Calculated properties

At the DFT (r2SCAN) level, a neutral Ag interstitial in Mg4La5Ag (P4/mmm) (40-atom cell, from the pure elements) shows a formation energy E_f of 0.68 eV.
At the optPBE-vdW level, Re3Fe3Ga2 (Pmmm, #47) shows a density of states within about 0.4 eV of the Fermi energy of 0.946 states/eV per atom, a spin polarization near EF of -15.27 % and a maximum spin magnetic moment on a single atom of 2.390 μ_B.